Calculations on substitutional cadmium on the copper site (CdCu) in stannite Cu2HgGeS4 (1 in 8) with r2SCAN yield an a of 5.610 Å, a c-axis lattice parameter of 10.46 Å, an average distance from the dopant site to its 4 nearest neighbors of 2.529 Å and an atomic volume change ΔΩ/Ω_0 of 3.382 %.
Calculations on substitutional sulfur on the arsenic site (SAs) (site 4 of 5) in ordered In0.75Ga0.25As [#38] (1 in 16) with r2SCAN yield an a of 4.251 Å, a b lattice parameter of 16.98 Å, a c-axis lattice parameter of 12.02 Å, an average distance from the dopant site to its 4 nearest neighbors of 2.658 Å and an atomic volume change ΔΩ/Ω_0 of 0.555 %.
Calculations on hafnium titanium phosphide (HfTiP) [#157] with r2SCAN yield an a of 6.773 Å and a c-axis lattice parameter of 3.623 Å.
With r2SCAN, we obtain for strontium lead titanium oxide (SrPbTi2O6) [#12] an a of 17.26 Å, a b lattice parameter of 3.778 Å and a c-axis lattice parameter of 12.27 Å.
Calculations on substitutional indium on the mercury site (InHg) (site 3 of 5) in mercury zinc telluride (Hg5ZnTe6) [#156] (1 in 15) with r2SCAN yield an a of 4.638 Å, a c-axis lattice parameter of 22.32 Å, an average distance from the dopant site to its 4 nearest neighbors of 2.834 Å and an atomic volume change ΔΩ/Ω_0 of 0.937 %.
Calculations on substitutional selenium on the nitrogen site (SeN) in chalcopyrite ZnSnN2 [#122] (1 in 16) with r2SCAN yield an a of 4.831 Å, a c-axis lattice parameter of 9.692 Å, an average distance from the dopant site to its 4 nearest neighbors of 2.459 Å and an atomic volume change ΔΩ/Ω_0 of 4.903 %.
Calculations on substitutional selenium on the sulfur site (SeS) (site 2 of 2) in Y6SbP2S3 [#2] (1 in 9) with r2SCAN yield an a of 4.033 Å, a b lattice parameter of 8.111 Å, a c-axis lattice parameter of 9.026 Å, an average distance from the dopant site to its 6 nearest neighbors of 2.943 Å and an atomic volume change ΔΩ/Ω_0 of 0.681 %.
With r2SCAN, we obtain for substitutional indium on the magnesium site (InMg) in wurtzite MgTe [#186] (1 in 18) an a of 4.592 Å, a c-axis lattice parameter of 7.481 Å, an average distance from the dopant site to its 4 nearest neighbors of 2.986 Å and an atomic volume change ΔΩ/Ω_0 of 1.246 %.